{"formula": "(1 1 0) AuPS4 surface", "sg": "P-1, No. 2", "case": "S-terminated, with S and S beneath", "xc": "r2SCAN+rVV10", "outward displacement of the outermost S atoms relative to the slab centre [Å]": 0.04}
{"formula": "(1 1 0) γ-nickel(II) orthosilicate surface", "case": "terminated by a half layer of NiO2, with NiSiO2 beneath", "xc": "r2SCAN+U", "outward displacement of the outermost O atoms relative to the slab centre [Å]": -0.06, "outward displacement of the outermost Ni atoms relative to the slab centre [Å]": -0.02}
{"formula": "FeZn13", "sg": "C2/m", "case": "(110) surface, ending in Zn over 2 Zn", "xc": "r²SCAN", "outward displacement of the outermost Zn atoms relative to the slab centre [Å]": 0.05}
{"formula": "(0001) As2CaGa2O7 surface", "sg": "R32, No. 155", "case": "terminated by a half layer of Ca, with 3 O beneath", "xc": "r²SCAN", "outward displacement of the outermost Ca atoms relative to the slab centre [Å]": -0.67}
{"formula": "(1 0 1) AgGaMg2Se4 surface", "sg": "I-42m, No. 121", "case": "terminated by a half layer of Ag, with Se beneath", "xc": "r2SCAN+rVV10", "outward displacement of the outermost Ag atoms relative to the slab centre [Å]": -1.01}
{"formula": "(11-20) Mo6S8Sb surface", "sg": "R-3, No. 148", "case": "terminated by a half layer of S, with a half layer of S and Mo beneath", "xc": "r²SCAN", "outward displacement of the outermost S atoms relative to the slab centre [Å]": 0.05}
{"formula": "UPd2Ge2", "sg": "I4/mmm", "case": "(103) surface, ending in Pd over Ge", "xc": "r²SCAN", "outward displacement of the outermost Pd atoms relative to the slab centre [Å]": -0.49}
{"formula": "(1 0 1) La6O2Sn3 surface", "sg": "I4/mmm, No. 139", "case": "La-terminated, with O beneath", "xc": "r²SCAN", "outward displacement of the outermost La atoms relative to the slab centre [Å]": -0.06}
{"formula": "Co2V2O5(SeO3)2", "sg": "P21/m", "case": "(001) surface, ending in 2 O over Se", "xc": "r2SCAN+U", "outward displacement of the outermost O atoms relative to the slab centre [Å]": -0.06}
{"formula": "(10-14) GaHf2N surface", "sg": "R-3m, No. 166", "case": "Hf-terminated, with GaN beneath", "xc": "r²SCAN", "outward displacement of the outermost Hf atoms relative to the slab centre [Å]": -0.28}
{"formula": "(1 0 0) C6H8ClCuN2 surface", "sg": "C2/c, No. 15", "case": "H2Cl-terminated, with 2 C beneath", "xc": "r2SCAN+rVV10", "outward displacement of the outermost Cl atoms relative to the slab centre [Å]": -0.05}
{"formula": "(01-12) manganese carbodiimide surface", "sg": "R-3m, No. 166", "case": "N-terminated, with MnC beneath", "xc": "r²SCAN", "outward displacement of the outermost N atoms relative to the slab centre [Å]": -0.16}
{"formula": "(11-22) C3Eu4I3LiN6 surface", "sg": "P6_3/mmc, No. 194", "case": "terminated by a half layer of Eu, with a half layer of I, a half layer of N, a half layer of LiC, a half layer of N, a half layer of I, a half layer of Eu and N beneath", "xc": "r²SCAN", "outward displacement of the outermost Eu atoms relative to the slab centre [Å]": -0.32}
{"formula": "(10-14) LiSe2Tb surface", "sg": "R-3m, No. 166", "case": "LiSe2Tb-terminated, with LiSe2Tb beneath", "xc": "r²SCAN", "outward displacement of the outermost Se atoms relative to the slab centre [Å]": 0.05, "outward displacement of the outermost Tb atoms relative to the slab centre [Å]": -0.16, "outward displacement of the outermost Li atoms relative to the slab centre [Å]": -0.18}
{"formula": "(0 0 1) Nb2O15P4 surface", "sg": "P2_1, No. 4", "case": "O-terminated, with O, O, O and Nb beneath", "xc": "r²SCAN", "outward displacement of the outermost O atoms relative to the slab centre [Å]": 0.25}
{"formula": "(0 0 1) AlCsH8N4 surface", "sg": "P4/n, No. 85", "case": "terminated by 4 H, with Cs beneath", "xc": "r2SCAN+rVV10", "outward displacement of the outermost H atoms relative to the slab centre [Å]": -0.03}